Simulation summary

| compound | symmetry | functional | formation energy [eV/atom] |
|---|---|---|---|
| NiFeW₂B₂ | Pmn2₁, no. 31 | r²SCAN | -0.32 |